Calculated properties

YC (space group P63/mmc); HSE06; density of states within about 0.2 eV of the Fermi level: 0.743 states/eV per atom; mean Fermi velocity: 3.434 10⁵ m/s; energy relative to the Cmcm structure: 403.4 meV/atom
NdPd2Sn2 (space group I4/mmm); PBEsol+SOC; largest spin moment on one atom: 3.129 μB; largest orbital moment on one atom, in size: 2.789 μB
Fe$_{5}$Pt$_{4}$Ni (space group P4/mmm), +0.75% axial strain in the [001] direction; BEEF-vdW; density of states within about 0.2 eV of the Fermi level: 0.657 states/eV per atom; spin polarisation near the Fermi level: -45.77 %; largest spin moment on one atom: 2.865 μB
AgBiTe2 (space group R-3m), started as R-3m; PBEsol; density of states within about 0.4 eV of the Fermi level: 0.244 states/eV per atom
lutetium (space group P6$_{3}$/mmc), +1.5% axial strain in the [11-20] direction; PBEsol; density of states within about 0.2 eV of the Fermi level: 1.632 states/eV per atom; mean Fermi velocity: 3.069 10⁵ m/s; energy relative to the unstrained cell: 1.613 meV/atom; uniaxial stress, positive in tension: 1.263 GPa
Hf$_{2}$MnCo$_{3}$ (space group P6$_{3}$/mmc); PBEsol (remark: not the ground state); formation energy: -0.40 eV/atom
SiCl$_{3}$ (space group R-3), +2.25% [1-100]/[11-20] shear strain; HSE06+D3 (remark: doubtful: the k-points may have missed a band edge, or a crossing of bands); calculated smallest direct gap: 6.590 eV
PdGeSe$_{4}$ (space group P2/m), +2% equibiaxial strain in (100); r2SCAN+rVV10; density of states within about 0.2 eV of the Fermi level: 0.180 states/eV per atom
4H-SiC (space group P63mc), +4.5% shear strain between [1-100] and [11-20]; G0W0+BSE; refractive index at 589 nm with excitons: 2.690 [experimental value: unstrained SiC (4H, P63mc): refractive index = 2.6]
Sc5SeS4 (space group Immm); PET-OMAD-S (machine-learned potential) (remark: without LO-TO splitting); highest zone-center phonon: 333 cm-1
Zn$_{5}$HgSSe$_{5}$ (space group R3); Stillinger-Weber (force field); volume: 23.0 Å³/atom
SrCaPd$_{2}$In$_{4}$Si$_{2}$ (space group C2); r2SCAN; mean distance from the In site to its first shell of neighbours: 2.762 Å